Computed values

Cu2ZnSiTe3S (space group #7) by DFT (r2SCAN) → hole effective mass m_h* harmonically averaged over directions 0.367 mₑ
FeTeCl7 (space group #1) by r²SCAN+D3(BJ) (remark: doubtful) → hole effective mass m_h* harmonically averaged over directions 2.872 mₑ
ordered Si0.5Ge2.5N4 (space group #6), shear strain of +3.6% between the [001] and [010] directions by DFT-LDA (remark: doubtful) → hole effective mass m_h* harmonically averaged over directions 6.604 mₑ
AlB2N3 (space group #176) by rVV10 → hole effective mass m_h* harmonically averaged over directions 1.253 mₑ
Mg2Pb2S3Se (space group #35) by DFT-LDA → hole effective mass m_h* harmonically averaged over directions 0.488 mₑ
Zn2Ge2PAs3 (space group #5) by DFT (r2SCAN) → hole effective mass m_h* harmonically averaged over directions 0.130 mₑ
NaGaSe2 (space group #72), lattice fixed to that of AgGaSe2 by rev-vdW-DF2 → hole effective mass m_h* harmonically averaged over directions 0.457 mₑ
Cu2InAlS2Se2 (space group P1) by DFT (PBEsol) → hole effective mass m_h* harmonically averaged over directions 0.382 mₑ
antimony(III) fluoride (space group #194) by DFT-LDA → hole effective mass m_h* harmonically averaged over directions 1.698 mₑ
CaZnAs (space group #12) by DFT (PBEsol) → hole effective mass m_h* harmonically averaged over directions 0.650 mₑ, G_Hill 27.00 GPa, isotropic Young's modulus in the Voigt–Reuss–Hill (VRH) scheme 69.79 GPa, Poisson's ratio from the Hill-averaged bulk and shear moduli 0.293, polycrystalline longitudinal sound velocity 4.509 km/s
lithium niobate-type zinc metagermanate, at 1.5 GPa by DFT (PBEsol) → hole effective mass m_h* harmonically averaged over directions 2.453 mₑ
Mg5ZnSTe5 (space group P3m1) by PBEsol+U+SOC → hole effective mass m_h* harmonically averaged over directions 0.329 mₑ
C10H8N2S (space group #2) by rVV10 (remark: doubtful) → hole effective mass m_h* harmonically averaged over directions 3.283 mₑ
Al2TaNbO8 (space group #8), ε_biax = -3% in the (100) plane by DFT (r2SCAN) (remark: doubtful) → hole effective mass m_h* harmonically averaged over directions 3.332 mₑ
NaLi2IrH6 (space group #164) by DFT-LDA (remark: doubtful) → hole effective mass m_h* harmonically averaged over directions 1.383 mₑ
NaPbCoH6 (space group #216) by DFT (PBEsol) (remark: doubtful) → hole effective mass m_h* harmonically averaged over directions 1.552 mₑ